* c-silicon, substitutional gold atom adjacent to a substitutional aluminum atom, charge -1, spin 1/2, about Cs symmetry, nucleus: Si with 3 Si at 2.32 to 2.36 Å and 1 Au at 2.36 Å, 4.11 Å from the atom with the most spin: HSE06 hybrid DFT (remark: rough, as it's sensitive to the k-mesh; the isotropic part lacks core polarization) isotropic hyperfine interaction with the ²⁹Si nucleus 25.4 MHz, anisotropic ²⁹Si hyperfine constant b (A∥ = a + 2b) 1.54 MHz
* α-quartz silica (P3_221), interstitial copper atom adjacent to carbon at the oxygen position, charge +1, spin 1, about C1 symmetry, nucleus: Si with 3 O at 1.61 to 1.62 Å and 1 C at 1.79 Å, 1.79 Å from the atom with the most spin: DD-PBE0 on HSE06 geometries (remark: the ground state is unsure; the isotropic part lacks core polarization) isotropic hyperfine interaction with the ²⁹Si nucleus 25.8 MHz, anisotropic ²⁹Si hyperfine constant b (A∥ = a + 2b) -1.04 MHz
* β-silicon nitride, interstitial carbon atom, charge 0, spin 1, about Cs symmetry, nucleus: Si with 3 N at 1.72 to 1.73 Å and 1 C at 1.86 Å, 2.55 Å from the atom with the most spin, mean of 2 alike: r2SCAN on HSE06 geometries (remark: the isotropic part lacks core polarization) isotropic hyperfine interaction with the ²⁹Si nucleus -83.3 MHz, anisotropic ²⁹Si hyperfine constant b (A∥ = a + 2b) -4.94 MHz
* 4H-SiC (P63mc), F on C's site next to P on Si's site, 4H polytype, charge +1, spin 1/2, on the hexagonal site of Si and the quasi-cubic site of C, about C1 symmetry, nucleus: Si with 4 C at 1.88 to 1.91 Å, 3.09 Å from the atom with the most spin: DD-PBE0 on HSE06 geometries (remark: the isotropic part lacks core polarization) isotropic hyperfine interaction with the ²⁹Si nucleus -20.2 MHz, anisotropic ²⁹Si hyperfine constant b (A∥ = a + 2b) -2.30 MHz
* Si2N2O (Cmc21), vacancy of N, charge 0, spin 1/2, about C1 symmetry, nucleus: Si with 1 O at 1.62 Å and 3 N at 1.72 to 1.73 Å, 3.04 Å from the atom with the most spin: DD-PBE0 on HSE06 geometries (remark: a lower, rearranged state exists; the state is in doubt; the isotropic part lacks core polarization) isotropic hyperfine interaction with the ²⁹Si nucleus -26.6 MHz, anisotropic ²⁹Si hyperfine constant b (A∥ = a + 2b) -1.83 MHz